We ran r2SCAN on Fe substituting for In (site 5 of 8) in In8PAs7 [Cm] (1 in 16) and found that its M$_{tot}$ per cell is 5 μ_B and its maximum spin magnetic moment on a single atom is 3.661 μ_B.

When Cu-site Fe in chalcopyrite copper gallium telluride (1-in-8 replacement) is calculated with PBEsol, the M$_{tot}$ per cell is 3 μ_B and the maximum spin magnetic moment on a single atom is 2.574 μ_B.

When Ge-site Ga (site 2 of 2) in ordered Hf$_{0.5}$Zr$_{0.5}$GeO$_{4}$ [Pm, monoclinic] (1-in-8 replacement) is calculated with PBEsol (remark: doubtful), the M$_{tot}$ per cell is 0.253 μ_B and the maximum spin magnetic moment on a single atom is 0.016 μ_B.

We ran r2SCAN on a neutral vacant H site (5-fold site) in CsKPdH$_{2}$ [I4mm, tetragonal] (25-atom supercell) and found that its M$_{tot}$ per cell is 0.999 μ_B and its maximum spin magnetic moment on a single atom is 0.181 μ_B.

We ran r²SCAN+rVV10 on Se substituting for I in SrH4O2I2 [C2/m] (1 in 6) and found that its M$_{tot}$ per cell is 1 μ_B and its maximum spin magnetic moment on a single atom is 0.588 μ_B.

We ran AM05 on Fe substituting for Ru (site 3 of 3) in Ru5NiAl6 [P4/mmm] (1 in 20) (remark: doubtful) and found that its M$_{tot}$ per cell is 2.19 μ_B.

We ran PBEsol on Ge substituting for Al (site 4 of 5) in GaAl5P5As [P3m1] (1 in 20) (remark: doubtful) and found that its M$_{tot}$ per cell is 0.089 μ_B and its maximum spin magnetic moment on a single atom is 0.012 μ_B.

We ran PBEsol+D3 on a neutral vacant Mg site (site 1 of 3) in ordered Mg$_{0.5}$Cd$_{0.5}$S [P3m1, trigonal] (48-atom supercell) and found that its M$_{tot}$ per cell is 1.998 μ_B and its maximum spin magnetic moment on a single atom is 0.570 μ_B.

When Ga-site Cr in zincblende gallium phosphide [F-43m, cubic] (1-in-27 replacement) is calculated with PBEsol, the M$_{tot}$ per cell is 3 μ_B and the maximum spin magnetic moment on a single atom is 2.580 μ_B.

When a neutral vacant Ca site in CaAl$_{2}$S$_{2}$Se$_{2}$ [Cccm, orthorhombic] (56-atom supercell) is calculated with r²SCAN+rVV10 (remark: doubtful), the M$_{tot}$ per cell is 0.498 μ_B and the maximum spin magnetic moment on a single atom is 0.039 μ_B.

When Ba-site La (site 3 of 3) in Ba$_{3}$Y$_{4}$O$_{9}$ [R3, rhombohedral] (doped with 16.7% lanthanum) is calculated with HLE17, the M$_{tot}$ per cell is 1.029 μ_B and the maximum spin magnetic moment on a single atom is 0.217 μ_B.

We ran PBEsol on Zn4In4PO9 [R3m] (middle pair) and found that its M$_{tot}$ per cell is 1.964 μ_B and its maximum spin magnetic moment on a single atom is 0.342 μ_B.

When a neutral Cu interstitial in HfSn2Pt2S10 [P3m1] (45-atom cell) is calculated with LDA (remark: doubtful), the M$_{tot}$ per cell is 0.000 μ_B and the maximum spin magnetic moment on a single atom is 0.000 μ_B.

We ran MS-B86bl on a neutral vacant O site (site 1 of 4) in MgV$_{3}$O$_{4}$F$_{4}$ [Pm, monoclinic] (24-atom supercell) and found that its M$_{tot}$ per cell is 12 μ_B and its maximum spin magnetic moment on a single atom is 2.165 μ_B.

When Mo-site Ta (site 1 of 2) in Mg$_{3}$MoO$_{6}$ [R-3, rhombohedral] (1-in-4 replacement) is calculated with rSCAN, the M$_{tot}$ per cell is 1 μ_B and the maximum spin magnetic moment on a single atom is 0.072 μ_B.

We ran r2SCAN on a neutral vacant Ti site (site 2 of 2) in MgZrTiO$_{5}$ [Cm, monoclinic] (48-atom supercell) and found that its M$_{tot}$ per cell is 2 μ_B and its maximum spin magnetic moment on a single atom is 0.625 μ_B.

We ran HSE06+SOC on neutral interstitial Li in NbVI$_{6}$ [P-31m, trigonal] (24-atom supercell) and found that its M$_{tot}$ per cell is 5.099 μ_B, its maximum spin magnetic moment on a single atom is 2.513 μ_B and its largest magnitude of the atomic orbital moment μ$_{L}$ is 0.269 μ_B.

We ran LDA on a neutral Al-on-Sb antisite (site 1 of 2) in Al2PSb [R3m] (72-atom cell) (remark: doubtful) and found that its M$_{tot}$ per cell is 0.500 μ_B and its maximum spin magnetic moment on a single atom is 0.139 μ_B.

When Hf-site Bi in Ca$_{2}$HfO$_{4}$ [Pbam, orthorhombic] (1-in-4 replacement) is calculated with r²SCAN+D3(BJ) (remark: doubtful), the M$_{tot}$ per cell is 0.500 μ_B and the maximum spin magnetic moment on a single atom is 0.101 μ_B.

When Cl substituting for O (site 2 of 3) in alpha-BaZrP2O8 [C2/m] (1 in 32) is calculated with r2SCAN, the M$_{tot}$ per cell is 1 μ_B and the maximum spin magnetic moment on a single atom is 0.229 μ_B.

When Co substituting for In in In2Si2O7 [Fd-3m] (1 in 8) is calculated with r²SCAN+rVV10, the M$_{tot}$ per cell is 4 μ_B and the maximum spin magnetic moment on a single atom is 2.937 μ_B.

When a neutral vacant Sn site in MgIn$_{2}$SnO$_{6}$ [R3, rhombohedral] (40-atom supercell) is calculated with r2SCAN, the M$_{tot}$ per cell is 4.001 μ_B and the maximum spin magnetic moment on a single atom is 0.612 μ_B.

When Sn-site vanadium in orthorhombic magnesium tin nitride (1-in-8 replacement) is calculated with MS2, the M$_{tot}$ per cell is 0.926 μ_B and the maximum spin magnetic moment on a single atom is 0.843 μ_B.

We ran LMBJ on Te-site Bi in ordered Mg$_{0.5}$Cd$_{0.25}$Hg$_{0.25}$Te [I-4, tetragonal] (1-in-16 replacement) (remark: doubtful) and found that its M$_{tot}$ per cell is 1 μ_B and its maximum spin magnetic moment on a single atom is 0.315 μ_B.